formula  theory  remark  distance to the nearest Co atom (at its lowest site) [Å]  height above the clean surface's outermost atom (at its lowest site) [Å]  Bader charge (at its lowest site) [e]  magnitude of its Hirshfeld spin moment (at its lowest site) [μB]
a single Cu adatom on Co(0001) with Bi in a quarter of its top layer  RPBE  the adatom is metastable, as it's lower once it enters or rearranges the surface; the added element's arrangement is assumed  2.49  0.77  -0.03  0.05